Calculated properties

ωB97M(2)//PBE0-D3(BJ) gives the gas-phase reaction Li(iPr-amd) → Li + iPr-amd (iPr-amd: N,N'-diisopropylacetamidinato) (remark: not checked against measurements) a ΔH_diss(298 K) of the bond of 369.4 kJ/mol.

rev-vdW-DF2 on r2SCAN+rVV10 geometries gives V adatom on free-standing h-BN monolayer containing a four-atom nanopore (one N and its three nearest neighbours) with O in place of its 6 rim atoms (remark: the same calculation in r2SCAN+rVV10 missed its lab check) a binding energy at the global-minimum site with respect to the free atom, positive if bound of 0.77 eV, a transition-state energy for penetration relative to the free atom of -0.79 eV, a relative energy of the deepest site (zero: adatom on pristine sheet) of 0.00 eV and an energy relative to an adatom on the pristine sheet at the transition state for passing through of -0.02 eV.